At the LC-ωPBE-D3(BJ)/SMD//B3LYP-D4 level, the aqueous cleavage of the Ge-Si bond of GeH2(SiH3)-SiH3 (a cluster model of SiGe) by F⁻ (6 further explicit waters, etchant at 1 mol/L, an alternative to the lowest path found, direct path with no adduct) (remark: this method missed its lab check; rough, as a constrained structure stands in for a saddle; ωB97M-V's barriers for Ge and SiGe are far above those from measured etch rates) shows a Gibbs energy barrier at 25 °C (largest rise from the reactants or any minimum reached first) of 185.7 kJ/mol. According to ωB97M-V/C-PCM//B3LYP-D4, W–O bond cleavage in WO₂(OH)-OWO₂OH (a cluster model of WO₃) by HCl in aqueous solution (1 M pre-complexed etchant, +3 explicit H2O, new metal-ligand bond forms first) (remark: this method missed its lab check; the metal has fewer neighbors than in many solids, so may react far more easily than its film; the metal may hold too few waters; ωB97M-V's barriers on metals are below measured ones; forms with a further bridge, which can be much lower, were left out) has a Gibbs energy barrier at 25 °C (largest rise from the reactants or any minimum reached first) of 50.7 kJ/mol and a log10 of the Eyring rate per bond in s⁻¹ (25 °C, 1 mol/L of preassociated etchant) of 3.9. At the LC-ωPBE-D3(BJ)/SMD//B3LYP-D4 level, the aqueous cleavage of the Si-H bond of Si(SiH3)3-H (a cluster model of silicon) by HF (2 further explicit waters, etchant at 1 mol/L, associative path) (remark: this method missed its lab check) shows a Gibbs energy barrier at 25 °C (largest rise from the reactants or any minimum reached first) of 141.6 kJ/mol and a log10 of the Eyring rate per bond in s⁻¹ (25 °C, 1 mol/L of etchant) of -12.0. According to r2SCAN-D4/SMD//B3LYP-D4, Si-Si bond cleavage in Si(OH)₃-SiH₂F (a cluster model of silicon) by HF in aqueous solution (explicit solvation by 3 further H2O, 1 mol dm⁻³ etchant, by an associative mechanism) (remark: this method missed its lab check) has a Gibbs energy barrier at 25 °C (largest rise from the reactants or any minimum reached first) of 74.5 kJ/mol and a log10 of the Eyring rate per bond in s⁻¹ (25 °C, 1 mol/L of etchant) of -0.3. According to PBE0-D3(BJ)/SMD//B3LYP-D4, the aqueous cleavage of the Si-O bond of Si(NH2)3-OSiH3 (a cluster model of silicon oxynitride) by HO2⁻ (keeping its O-O bond) (explicit solvation by 3 further H2O, 1 mol dm⁻³ etchant, by an associative mechanism) (remark: this method missed its lab check; probably overstates the barrier, as another protonated group would leave first) has a Gibbs energy barrier at 25 °C (largest rise from the reactants or any minimum reached first) of 72.9 kJ/mol and a log10 of the Eyring rate per bond in s⁻¹ (25 °C, 1 mol/L of etchant) of 0.0. At the r2SCAN-D4/SMD//B3LYP-D4 level, the aqueous cleavage of the Si-Ge bond of Si(GeH3)(SiH3)(OH)-GeH3 (a cluster model of SiGe) by water (3 further explicit waters, in pure water, direct path with no adduct) (remark: this method missed its lab check; ωB97M-V's barriers for Ge and SiGe are far above those from measured etch rates) shows a Gibbs energy barrier at 25 °C (largest rise from the reactants or any minimum reached first) of 77.3 kJ/mol and a log10 of the Eyring rate per bond in s⁻¹ (25 °C, in pure water) of -0.8. At the ωB97M-V/C-PCM//B3LYP-D4 level, the reaction in which H₂O₂ oxidizes the Si-Si bond of the silicon model cluster SiH₂(SiH₃)-SiH₃ in water (1 further explicit water, etchant at 1 mol/L, an alternative to the lowest path found, one-step oxidation) (remark: this method missed its lab check) shows a Gibbs energy barrier at 25 °C (largest rise from the reactants or any minimum reached first) of 151.9 kJ/mol. According to LC-ωPBE-D3(BJ)/SMD//B3LYP-D4, the aqueous cleavage of the Ge-O bond of Ge(OH)3-OGe(OH)3 (a cluster model of GeO2) by HF (6 further explicit waters, etchant at 1 mol/L, associative path) (remark: this method missed its lab check) has a Gibbs energy barrier at 25 °C (largest rise from the reactants or any minimum reached first) of 24.5 kJ/mol and a log10 of the Eyring rate per bond in s⁻¹ (25 °C, 1 mol/L of etchant) of 8.5.